{"formula": "Ba₃Ga₂WO₉", "sg": "P3̄m1", "case": "ion: H, by: interstitial, directions: 1", "xc": "a search for hops corrected in HSE06 (with a learned potential, which alone relaxed some or all structures)", "migration barrier for interstitial H along the easiest path, by HSE06 [eV]": 0.33}
{"formula": "WO₃", "sg": "Pnma", "case": "ion: H, by: interstitial, directions: 1", "xc": "a search for hops corrected in HSE06 (with a learned potential, which alone relaxed some or all structures)", "migration barrier for interstitial H along the easiest path, by HSE06 [eV]": 0.14}
{"formula": "GaCrSiO₅", "sg": "P1̄", "xc": "a search for hops corrected in HSE06 (with a learned potential, which alone relaxed some or all structures)", "remark": "here with no correction for the supercell's size", "migration barrier for interstitial H along the easiest path, by HSE06 [eV]": 0.71}
{"formula": "Gd₂Si₂O₇", "sg": "C2/m", "case": "ion: H, by: interstitial, directions: 1", "xc": "a search for hops corrected in HSE06 (with a learned potential, which alone relaxed some or all structures)", "migration barrier for interstitial H along the easiest path, by HSE06 [eV]": 0.75}
{"formula": "Ba₂ScZrO₅F", "sg": "P4mm", "case": "ion: H, by: interstitial, directions: 1", "xc": "HSE06 (on a learned potential's structures, which DFT didn't relax again where its forces were small, with any size correction from that potential's own relaxations, and in HSE06's lattice)", "migration barrier for interstitial H along the easiest path, by HSE06 [eV]": 0.28}
{"formula": "CaMgO2", "sg": "R-3m", "case": "ion: H, by: interstitial, directions: 1", "xc": "a search for hops corrected in HSE06 (with a learned potential, which alone relaxed some or all structures)", "migration barrier for interstitial H along the easiest path, by HSE06 [eV]": 0.28}
{"formula": "FeAsO4", "sg": "Cmcm", "case": "ion: H, by: interstitial, directions: 1", "xc": "a search for hops corrected in HSE06 (with a learned potential, which alone relaxed some or all structures)", "migration barrier for interstitial H along the easiest path, by HSE06 [eV]": 0.17}
{"formula": "zircon-type LuVO₄", "sg": "I4₁/amd", "case": "ion: H, by: interstitial, directions: 1", "xc": "a search for hops corrected in HSE06 (with a learned potential, which alone relaxed some or all structures)", "migration barrier for interstitial H along the easiest path, by HSE06 [eV]": 0.37}
{"formula": "Ba₃Lu₂WO₉", "sg": "P3̄m1", "case": "ion: H, by: interstitial, directions: 1", "xc": "a search for hops corrected in HSE06 (with a learned potential, which alone relaxed some or all structures)", "migration barrier for interstitial H along the easiest path, by HSE06 [eV]": 0.27}